Within SCAN+rVV10, substitutional nickel on the platinum site in Cr3Si-type PtMo₃ (sublattice concentration 1/8) (remark: doubtful: it includes the strain energy of another functional's geometry) is found to have an energy of substitution of 0.93 eV.
Substitutional tantalum on the hafnium site (site 2 of 2) in SnGaHf₄N₂ (P-6m2) (sublattice concentration 1/16) was studied in HSE06, where its energy of substitution equals 1.07 eV.
Within r²SCAN, substitutional nickel on the silicon site (site 2 of 3) in WGeSi (Fmm2) (sublattice concentration 1/12) is found to have an energy of substitution of 1.09 eV.
Substitutional palladium on the cobalt site in Heusler Co₂MnSi (sublattice concentration 1/16) was studied in LDA (remark: doubtful: it includes the strain energy of another functional's geometry), where its energy of substitution equals 1.02 eV.
Substitutional gold on the silver site in Ag₃Ca₃As₂Sb (P31m) (sublattice concentration 1/18) was studied in PBEsol, where its energy of substitution equals -0.15 eV.
Substitutional lanthanum on the molybdenum site (site 1 of 2) in delta-MoN (P6₃mc) (sublattice concentration 1/16) was studied in r²SCAN (remark: doubtful), where its energy of substitution equals 2.02 eV.
Substitutional antimony on the manganese site in tau-AlMn (sublattice concentration 1/16) was studied in PBEsol, where its energy of substitution equals 2.18 eV.
Substitutional iron on the cobalt site (site 1 of 2) in Co₆WNb (P-6m2) (sublattice concentration 1/18) was studied in HSE06 (remark: doubtful: it includes the strain energy of another functional's geometry), where its energy of substitution equals 0.72 eV.
Within PBEsol, substitutional bismuth on the tin site in SnInAg₆ (P-6m2) (sublattice concentration 1/6) is found to have an energy of substitution of 0.51 eV.
Substitutional nickel on the zinc site (4-fold site) in Al₄InZn₃Sr₂ (C222) (sublattice concentration 1/9) was studied in HSE06, where its energy of substitution equals -0.03 eV.
Substitutional gallium on the silicon site in Rh₂CaSi₂ (I4/mmm) (sublattice concentration 1/10) was studied in PBEsol, where its energy of substitution equals 0.70 eV.
Substitutional bismuth on the zinc site (site 4 of 5) in 15R-ZnS (R3m) (sublattice concentration 1/15) was studied in vdW-DF2 (remark: doubtful: it includes the strain energy of another functional's geometry), where its energy of substitution equals 3.14 eV.